Simulation summary

At the hybrid DFT (HSE06) level, PbClI [P4/nmm] shows a computed E_g (direct) of 3.479 eV. According to hybrid DFT (HSE06), the In₂GaPSb₂ (100) surface [I-4m2, no. 119] (8.7 Å thin film) has a computed E_g (direct) of 1.142 eV. According to DFT (r2SCAN), the (11-20) surface of ZnSe [R3m] (6.0 Å film) has a computed E_g (direct) of 2.707 eV. As measured, bulk ZnSe (F-43m) has a band gap of 2.58 eV (298 K). At the HISS level, the anti-B-sesquioxide-type magnesium nitride (100) surface [C2/m, no. 12] (15.3 Å thin film) shows a computed E_g (direct) of 2.099 eV. Measurements on bulk Mg3N2 (anti-bixbyite, Ia-3) find a band gap of 2.8 eV. According to hybrid DFT (HSE06), the MgHgZnTe₃ (010) surface [Cm, no. 8] (6.7 Å thin film) has a computed E_g (direct) of 2.369 eV. According to HSE06+D3, a 2D sheet of InGa₅Se₂S₄ [Cm, no. 8] (2 ML) has a computed E_g (direct) of 2.569 eV. According to DFT (PBEsol), Pb₇Se₆Te [C2/m, no. 12] has a computed E_g (direct) of 0.191 eV. At the r²SCAN+D3(BJ) level, the orthorhombic perovskite yttrium indium oxide (001) surface (5.5 Å thin film) shows a computed E_g (direct) of 2.475 eV. According to hybrid DFT (HSE06), the (010) surface of GaAl4PAs4 [Cm] (4.0 Å film) has a computed E_g (direct) of 2.699 eV. At the hybrid DFT (HSE06) level, the (11-20) surface of In4NP3 [P3m1] (10.0 Å film) shows a computed E_g (direct) of 1.238 eV. At the DFT (PBEsol) level, the CaPdSeO₆ (11-20) surface [P312, no. 149] (7.5 Å thin film) shows a computed E_g (direct) of 0.283 eV. According to r²SCAN+rVV10, a 2D sheet of HfZr₂S₃Se₃ [R3, no. 146] (3 ML) has a computed E_g (direct) of 1.559 eV.